Calculated properties

Calculations on titanium dioxide(B) (sheared by +4.5% between the [001] and [010] axes) with GFN1-xTB (tight binding) (remark: doubtful) yield a harmonic mean of the directional hole effective masses of 2.663 m0. Experiment gives unstrained TiO2 (anatase, I41/amd) a hole mass of 0.8 m_e.

Calculations on ScB2N3 [P63/m] (on the lattice of AlB2N3) with r2SCAN+SOC yield a harmonic mean of the directional hole effective masses of 1.745 m0.

With r²SCAN, we obtain for Rb₄F₃Br [Pmmm] (lattice parameters set to Cs₄F₃Br values) (remark: doubtful) a harmonic mean of the directional hole effective masses of 2.159 m0.

With mBEEF, we obtain for Mg₄Sn₃GeAs₈ [P1] (+2% strain along the [001] axis, no transverse cell relaxation) a harmonic mean of the directional hole effective masses of 0.246 m0.

Calculations on Pb₂HfTiO₆ [P4/mmm] with rSCAN yield a harmonic mean of the directional hole effective masses of 0.468 m0.

Calculations on gallium tantalate [Cmmm] with r²SCAN yield a harmonic mean of the directional hole effective masses of 1.745 m0, a Voigt–Reuss–Hill shear modulus of 110.4 GPa, a Hill Young's modulus EH of 283.6 GPa, an isotropic Poisson ratio (VRH) of 0.284 and a longitudinal acoustic velocity (polycrystalline average) of 6.762 km s⁻¹.

Calculations on Sn3MgO4 [Amm2] with r²SCAN yield a harmonic mean of the directional hole effective masses of 0.780 m0.

Calculations on aluminum tetraoxycarbide [Cmc2₁] (sheared by +6.75% between the [010] and [100] axes) with GGA-PBEsol (remark: doubtful) yield a harmonic mean of the directional hole effective masses of 4.457 m0.

Calculations on Bi₄SiSe₈ [F-43m] with GGA-PBEsol yield a harmonic mean of the directional hole effective masses of 0.616 m0.

Calculations on AuGaGeSe₄ [I-4] with GAM yield a harmonic mean of the directional hole effective masses of 1.298 m0.

Calculations on Mg₄CdHgSe₆ [P1] with BLYP+D3 (remark: doubtful) yield a harmonic mean of the directional hole effective masses of 0.429 m0.

Calculations on KAg₂PCl₆ [R3] (ε_biax = +1% in the (0001) plane) with WC (remark: doubtful) yield a harmonic mean of the directional hole effective masses of 2.092 m0.

Calculations on Cs₂CuRhF₆ [Fm-3m] with GGA-PBEsol yield a harmonic mean of the directional hole effective masses of 1.175 m0, a Voigt–Reuss–Hill shear modulus of 11.16 GPa, a Hill Young's modulus EH of 31.75 GPa, a C11 of 69.83 GPa and a C12 of 66.69 GPa.

With r2SCAN+rVV10, we obtain for Pb₃Sb₂O₈ [C2/m] (ε_biax = -1.5% in the (001) plane) a harmonic mean of the directional hole effective masses of 1.411 m0, an elastic strain energy of 1.814 meV per atom and an average in-plane stress (tensile positive) of -1.055 GPa.

Calculations on alpha-lithium nitride (ε_biax = +1.2% in the (0001) plane) with LDA yield a harmonic mean of the directional hole effective masses of 1.332 m0.

Calculations on bcc argon [Im-3m] with LDA+SOC (remark: doubtful) yield a harmonic mean of the directional hole effective masses of 3.482 m0.